- BaPt₂Cu₂Au (Cccm): r2SCAN mean Cu–neighbor distance (8 nearest neighbors) 2.708 angstrom
- La₂Cu₅PdNi₄ (Cmmm): r2SCAN mean Cu–neighbor distance (8 nearest neighbors) 2.506 angstrom
- CuAgSn8 (C222): r2SCAN mean Cu–neighbor distance (8 nearest neighbors) 2.782 angstrom